DFT results

| compound | symmetry | case | method | remark | result |
|---|---|---|---|---|---|
| Na2InBiI6 | R3 | - | mBEEF | - | m_h* (harmonic average over directions) 0.456 m0 |
| Nb4CrCuB4 | P4/m, No. 83 | - | r²SCAN | - | formation energy per atom -0.62 eV per atom |
| Zr2IrNiGe4 | Pm, No. 6 | uniaxial [001] strain of +3%, laterally clamped | r²SCAN | - | avg. NN distance r_NN 2.529 Å; minimum distance from Ni to its nearest neighbors 2.436 Å; maximum distance from Ni to its first-shell neighbors 2.483 Å |
| Ag2CaSiS4 | Pmn21 | - | r²SCAN | - | formation energy per atom -0.95 eV per atom |
| ZrTeClI | R3m, No. 160 | - | rVV10 | - | V/N 30.9 A^3/atom |
| PtCu5Al4 | P3m1, No. 156 | -3.6% (0001) biaxial strain, out-of-plane dimension fixed | HSE06 | - | computed VBM–CBM gap 0.00 eV |
| CoGaGe | Pnma, No. 62 | -0.75% (001) biaxial strain | BEEF-vdW | - | V/N 15.2 A^3/atom |
| Ca2SnSiP4 | I-4 | on the lattice of Cd2SnSiP4 | SCAN0 | - | computed direct band gap 3.335 eV |
| pyrite-type GeN2 | - | - | TASK | - | median energy of optical excitations 9.636 eV |
| AsSeBr | P6_3mc, No. 186 | - | rev-vdW-DF2 | - | softest optical mode frequency at q = 0 (negative if unstable) 22.95 1/cm |
| In7GaSe4S4 | P3m1, No. 156 | - | r²SCAN+D3(BJ) | - | formation energy per atom -0.69 eV per atom |
| Pb4SSeTe2 | C2/m | - | SevenNet-0 (machine-learned potential) | - | formation energy per atom -0.49 eV per atom |
| CGe11Si2 | R3m, No. 160 | - | PBEsol | - | formation energy per atom 0.20 eV per atom |
| LaNi2AsN | Cmcm, No. 63 | under +1.5% shear between [001] and [010] | LDA (VWN) | - | average DOS within approximately ±0.2 eV of the Fermi level 0.707 states/eV per atom |
| LiLa2RuO6 | P21/c | -1% uniaxial strain along [100] | HSE06 | - | computed VBM–CBM gap 2.26 eV |
| AgCuBrI | P3m1, No. 156 | - | PET-OMat-S (machine-learned potential) | without LO-TO splitting | highest Γ-point phonon frequency 147 1/cm |
| C6H14N2Te10 | P-1, No. 2 | - | DD-RSH-CAM+SOC | - | computed VBM–CBM gap 1.63 eV |
| TaSn2S6 | C2/m, No. 12 | - | MS-PBEl | doubtful: it includes the strain energy of another functional's geometry | formation energy per atom -0.49 eV per atom |
| Ba4PbSeI2 | P2/m, No. 10 | - | PBEsol | - | V/N 41.5 A^3/atom |
| TiNbS | P4/nmm, No. 129 | - | TPSS | doubtful: it includes the strain energy of another functional's geometry | formation energy per atom -0.94 eV per atom |
| MgCd4Se2Te3 | R3m, No. 160 | - | r²SCAN | - | m_h* (harmonic average over directions) 0.308 m0 |
| TaMo2S5Te | P3m1 | - | vdW-DF2 | - | average DOS within approximately ±0.2 eV of the Fermi level 0.358 states/eV per atom |
| Fe4Co3MnB4 | Amm2, No. 38 | - | PBEsol | - | magnetic moment 0.90 Bohr magnetons per atom |
| Mn5FeC2 | Pmn2_1, No. 31 | pressure: 4 GPa | r²SCAN | - | V/N 8.8 A^3/atom |